Computed values

r2SCAN+rVV10 predicts that a film of rhombohedral NiS (11-20) on tetragonal SnO (001) has a shortest distance across of 2.45 Å and an interface dipole of 1.62 eV.
r2SCAN+rVV10 predicts that a film of δ-Ni2Si (001) on rhombohedral MnTiO3 (10-14) has a shortest distance across of 1.92 Å and an interface dipole of 0.27 eV.
r2SCAN+rVV10 gives a film of tetragonal HfSiS (001) on rhombohedral Sb2TeSe2 (0001) a shortest distance across of 3.65 Å.
r2SCAN+rVV10 gives a film of tetragonal Fe2B (101) on olivine-type Ca2GeO4 (100) a shortest distance across of 2.01 Å and an interface dipole of 2.41 eV.
r2SCAN+rVV10 predicts that a film of MAX-phase Zr2InN (0001) on α-BiTaO4 (010) has a shortest distance across of 2.01 Å and an interface dipole of 1.75 eV.
r2SCAN+rVV10 predicts that a film of hexagonal NbAu2 (10-10) on orthorhombic GdAlO3 (110) has a shortest distance across of 2.13 Å and an interface dipole of 1.26 eV.
r2SCAN+rVV10 predicts that a film of rutile RuO2 (100) on cubic PbS (100) has a shortest distance across of 2.49 Å and an interface dipole of 1.27 eV.
r2SCAN+rVV10 gives a film of tetragonal Sn (100) on tetragonal GeO2 (110) a shortest distance across of 2.15 Å and an interface dipole of -2.01 eV.
r2SCAN+rVV10 gives a film of tetragonal Cu2HgGeS4 (001) on cubic MgAl2O4 (100) a shortest distance across of 1.83 Å.
r2SCAN+rVV10 predicts that a film of cubic LaH2 (111) on trigonal Pd3P2S8 (0001) has a shortest distance across of 2.81 Å and an interface dipole of -2.40 eV.
r2SCAN+rVV10 gives a film of orthorhombic BaPd (010) on orthorhombic SrCaGe (001) a shortest distance across of 3.20 Å and an interface dipole of -0.17 eV.
r2SCAN+rVV10 predicts that a film of delafossite PtCoO2 (11-20) on tetragonal Zr3GeO8 (101) has a shortest distance across of 1.86 Å and an interface dipole of 0.40 eV.
r2SCAN+rVV10 gives a film of orthorhombic HfSi (001) on orthorhombic Ca3AsN (110) a shortest distance across of 2.02 Å and an interface dipole of 1.65 eV.
r2SCAN+rVV10 gives P4/nmm TaMoN(001) on I41/a SrAu2O4(101) a shortest distance across of 1.81 Å and an interface dipole of -1.35 eV.
r2SCAN+rVV10 predicts that Cmcm ZrSi2(010) on F-43m HoAuSn(110) has a shortest distance across of 2.46 Å and an interface dipole of 1.49 eV.
r2SCAN+rVV10 predicts that a film of orthorhombic Nb2C (201) on trigonal HfS2 (0001) has a shortest distance across of 2.39 Å and an interface dipole of -1.27 eV.